Q: What does MACE-MPA-0 (machine-learned potential) give for Ta4AlC2As (P-6m2)?
A: The formation energy from the elements is -0.6 eV per atom.

Task: estimate the SCAN+rVV10 result for ScBiO4 (P2/c) (remark: doubtful: it includes the strain energy of another functional's geometry).
Answer: formation energy from the elements -2.2 eV per atom

Task: estimate the OFR2 result for Hf3NbN3 (R3m) (remark: doubtful: it includes the strain energy of another functional's geometry).
Answer: formation energy from the elements -1.5 eV per atom

Task: estimate the rev-vdW-DF2 result for Ti2CAs (P63/mmc).
Answer: formation energy from the elements -1.0 eV per atom

Task: estimate the MS0 result for MgZn3S2Se2 (R3m) (remark: doubtful: the cell isn't fully relaxed).
Answer: formation energy from the elements -0.9 eV per atom

Q: What does DFT-HSE06 give for Sr2Sc (R-3m)?
A: The formation energy from the elements is 0.4 eV per atom.

Task: estimate the PBEsol+D3 result for CdMg2Te3 (Cc).
Answer: formation energy from the elements -0.6 eV per atom

Task: estimate the optPBE-vdW result for GeSc4STe6 (P-3m1).
Answer: formation energy from the elements -1.1 eV per atom

Task: estimate the DFT-HSE06 result for BaCoSO (P21/m).
Answer: formation energy from the elements -1.9 eV per atom

Task: estimate the r²SCAN+SOC result for K2BeGeCl6 (R3).
Answer: formation energy from the elements -1.7 eV per atom

Q: What does r²SCAN+SOC give for Sr3CaPt6Cu2 (R3m) (remark: doubtful: it includes the strain energy of another functional's geometry)?
A: The formation energy from the elements is -0.8 eV per atom.

Q: What does MS1 give for NaLiMgTe2 (P3m1)?
A: The formation energy from the elements is -1.0 eV per atom.

Task: estimate the optB86b-vdW result for As2Te5 (C2/m) (remark: doubtful: it includes the strain energy of another functional's geometry).
Answer: formation energy from the elements 0.1 eV per atom

Q: What does r²SCAN+SOC give for BaCd2Pb3S6 (C2/m)?
A: The formation energy from the elements is -0.9 eV per atom.

Q: What does MS0 give for Y2CuAl (Fm-3m)?
A: The formation energy from the elements is -0.3 eV per atom.

Q: What does MS-PBEl give for NbPt2Ge3 (Pm) (remark: doubtful: it includes the strain energy of another functional's geometry)?
A: The formation energy from the elements is -0.4 eV per atom.

Task: estimate the DFT-HSE06 result for HfTaAsP (P-6m2) (remark: doubtful: it includes the strain energy of another functional's geometry).
Answer: formation energy from the elements -1.0 eV per atom

Task: estimate the TPSS result for SrOs2O6 (P-31m) (remark: doubtful: it includes the strain energy of another functional's geometry).
Answer: formation energy from the elements -1.4 eV per atom

Q: What does AM05 give for LiInSeS (I212121)?
A: The formation energy from the elements is -0.9 eV per atom.

Q: What does SevenNet-l3i5 (machine-learned potential) give for PtNi5Sn2 (I4/mmm)?
A: The formation energy from the elements is -0.2 eV per atom.

Q: What does DFT-HSE06 give for CaRhN (P4/mmm) (remark: doubtful: it includes the strain energy of another functional's geometry)?
A: The formation energy from the elements is -0.6 eV per atom.

Task: estimate the PET-MAD-S 1.6 (machine-learned potential) result for InZr2Ti (P4/mmm).
Answer: formation energy from the elements -0.2 eV per atom

Task: estimate the revTPSS result for MnZn2CoSe4 (P-42m) (remark: doubtful: it includes the strain energy of another functional's geometry).
Answer: formation energy from the elements -0.3 eV per atom

Task: estimate the DFT-HSE06 result for MgTaN2 (R-3m) (remark: doubtful: it includes the strain energy of another functional's geometry).
Answer: formation energy from the elements -1.1 eV per atom

Task: estimate the DFT (LDA) result for Ca4Nb2O9 (P63/m) (remark: doubtful: it includes the strain energy of another functional's geometry).
Answer: formation energy from the elements -3.3 eV per atom

Task: estimate the optB88-vdW result for Sc2HfAg (P4/mmm).
Answer: formation energy from the elements -0.2 eV per atom

Q: What does DFT-PBEsol give for NbCd2 (P6/mmm)?
A: The formation energy from the elements is 0.3 eV per atom.

Q: What does AM05 give for Ir2InGe (P4/mmm)?
A: The formation energy from the elements is -0.1 eV per atom.

Task: estimate the r²SCAN+SOC result for Al2B2AsP3 (Pm).
Answer: formation energy from the elements -0.3 eV per atom

Q: What does DFT-PBEsol give for TaW3Mo2 (Cmm2)?
A: The formation energy from the elements is 0.0 eV per atom.

Task: estimate the r²SCAN+rVV10 result for GaNbO4 (C2/m).
Answer: formation energy from the elements -2.6 eV per atom

Q: What does DFT (LDA) give for Ba2P2O7 (barium pyrophosphate) (C2/m) (remark: doubtful: it includes the strain energy of another functional's geometry)?
A: The formation energy from the elements is -3.0 eV per atom.